[vdW-DF-cx] monoclinic Sc4PTe4 (space group C2/m): electronic density of states near the Fermi level (within about 0.2 eV) = 0.360 states/eV per atom
[r2SCAN+D3(BJ)] monoclinic Sb2SSeTe (space group P21/m), biaxially strained by +3% in the (010) plane, cell otherwise fixed: mean nearest-neighbour distance = 2.676 Å, minimum first-shell coordination distance d_min of Sb = 2.500 Å, longest Sb bond length in the first coordination shell = 3.348 Å
[DFT (PBEsol)] Rb2O (space group R-3m): ΔE (vs. Fm-3m phase) = 17.77 meV per atom
[DFT (PBEsol)] MoIr (space group P4/mmm): electronic density of states near the Fermi level (within about 0.2 eV) = 0.513 states/eV per atom, mean magnitude of the group velocity on the Fermi surface = 7.426 10⁵ m/s, Hill-averaged shear modulus GH = 194.9 GPa, Hill Young's modulus EH = 491.6 GPa, elastic stiffness constant C11 = 681.3 GPa, elastic stiffness constant C12 = 99.95 GPa
[PET-OMAD-S (machine-learned potential)] rhombohedral ZrNbC (space group R3m) (remark: without LO-TO splitting): highest-frequency Γ mode without LO–TO splitting = 607 cm^-1
[DFT (PBEsol)] tetragonal TiNi3In2 (space group P4/mmm): min. optical phonon freq. at Γ (imag. as negative) = 89.27 cm^-1, ab-plane electron-phonon resistivity at room temperature = 18.07 micro-ohm cm, c-axis resistivity due to electron-phonon scattering at room temperature = 56.38 micro-ohm cm, electron-phonon coupling strength λ = 0.305, mean free path of electrons at room temperature = 8.214 nm
[r2SCAN+rVV10] orthorhombic CaZr2TeO8 (space group Cmmm), under biaxial strain of +3% in the (001) plane: ΔE vs. the undeformed cell = 22.31 meV per atom, mean in-plane normal stress in the tension-positive convention = 9.007 GPa
[r2SCAN+SOC] rhombohedral BaRhZn2 (space group R-3m) (remark: doubtful): mean magnitude of the group velocity on the Fermi surface = 4.097 10⁵ m/s
[DFT (PBEsol)] cubic zinc telluride (ZnTe) (space group F-43m), +4.5% shear deformation between [001] and [110]: ΔE vs. the undeformed cell = 5.703 meV per atom, stress in shear = 1.450 GPa
[HSE06 hybrid DFT] MgZnAg2 (space group Fm-3m): calculated band-gap energy = 0.0 eV
[PET-OMat-S+D3(BJ) (machine-learned potential)] orthorhombic VNO2F6 (space group Cmmm), at p = 2 GPa (remark: without LO-TO splitting): highest-frequency Γ mode without LO–TO splitting = 2457 cm^-1
[PET-OMat-S (machine-learned potential)] monoclinic NaGaAs (space group C2/m), under biaxial strain of -2% in the (001) plane: min. optical phonon freq. at Γ (imag. as negative) = 76.81 cm^-1
[DFT (PBEsol)] tetragonal TiCu3 (space group P4/mmm): atomic volume = 12 Å^3/atom
[SOGGA] LaYCuZn (space group F-43m) (remark: without LO-TO splitting): highest-frequency Γ mode without LO–TO splitting = 140 cm^-1
[MS-PBEl] TaTiSi2As2 (space group P4mm), on the lattice of TaVSi2As2: electronic density of states near the Fermi level (within about 0.2 eV) = 0.251 states/eV per atom
[HSE06 hybrid DFT] tetragonal BaCo2Sb2 (space group I4/mmm), in the BaRh2Sb2 lattice: electronic density of states near the Fermi level (within about 0.2 eV) = 0.459 states/eV per atom, spin polarization P close to the Fermi level = -30.21 %, largest local magnetic moment (spin contribution) = 2.277 μB
[r2SCAN+rVV10] rhombohedral ThCdNAs (space group R-3m): E_f = -1.2 eV atom⁻¹
[HSE06+BSE] CaTiO3 (space group R-3), on the lattice of CaZrO3: exciton binding energy (lowest direct state) = 1.116 eV, lowest optically allowed excitonic transition energy = 4.015 eV, refractive index at λ = 589 nm from the Bethe–Salpeter equation = 2.198; vs experiment: unstrained CaTiO3 (perovskite, Pnma): refractive index = 2.34 (natural mineral)
[DFT (PBEsol)] wolframite-type gallium tantalate, +1% [100] uniaxial strain: ΔE vs. the undeformed cell = 0.624 meV per atom, uniaxial stress (tension positive) = 1.902 GPa
[PET-MAD-S 1.6 (machine-learned potential)] TaNbW4Mo2 (space group P-4m2): Hill-averaged shear modulus GH = 98.80 GPa, Hill Young's modulus EH = 254.4 GPa, elastic stiffness constant C11 = 330.7 GPa, elastic stiffness constant C12 = 132.9 GPa, elastic stiffness constant C13 = 134.5 GPa, elastic stiffness constant C33 = 329.5 GPa
[r2SCAN meta-GGA] RuAuSn4 (space group P4/mmm): ρλ along the c-axis = 21.88 10⁻¹⁶ Ω m²
[rigid-ion Morse (force field)] rhombohedral tricalcium silicate, under biaxial strain of -3.6% in the (10-10) plane: min. optical phonon freq. at Γ (imag. as negative) = -84.86 cm^-1
[rVV10] rhombohedral NbBSe (space group R-3m): compression modulus = 76 GPa
[MACE-MPA-0 (machine-learned potential)] monoclinic Au2Al2SeS3 (space group C2) (remark: without LO-TO splitting): highest-frequency Γ mode without LO–TO splitting = 389 cm^-1